PBEsol with a finer k-mesh on r2SCAN+rVV10 geometries predicts that (001)-oriented polar orthorhombic Hf$_{0.5}$Zr$_{0.5}$O$_2$ (space group Pca2_1) between short-circuited nitrogen-terminated TiN(111) electrodes (abrupt-interface monodomain model, ordered alloy 8 cation planes thick, TiN (rock salt) epitaxially strained to the film, P vs. cubic fluorite, added H coverage of 1/2 per outermost cation at the upper interface, P toward the upper interface) (remark: the same calculation in HSE06 missed its lab check; an electrode reconstructed) has an n-type Schottky barrier with polarisation pointing away from the interface of 2.34 eV, a φ$_{Bn}$ at the interface where P points from the film into the electrode of 3.58 eV, a Schottky barrier for holes Φ$_{Bp}$ (P away from the contact) of 1.73 eV and a φ$_{Bp}$ at the interface where P points from the film into the electrode of 0.49 eV.

r2SCAN+rVV10 gives a zero-bias MIM junction of FE Hf$_{0.5}$Zr$_{0.5}$O$_2$(111) (Pca2_1) with Ru(0001) on both sides (film 6 cation planes thick, ordered alloying, hcp Ru at the film's in-plane lattice constant, sharp monodomain, cubic fluorite reference for P, Al monolayer substituting the top electrode's film-side first plane, polarization pointing from the top interface toward the bottom) (remark: the same calculation in HSE06 missed its lab check) an n-type Schottky barrier with polarisation pointing away from the interface of 1.19 eV, a φ$_{Bn}$ at the interface where P points from the film into the electrode of 2.03 eV, a Schottky barrier for holes Φ$_{Bp}$ (P away from the contact) of 3.40 eV and a φ$_{Bp}$ at the interface where P points from the film into the electrode of 2.56 eV.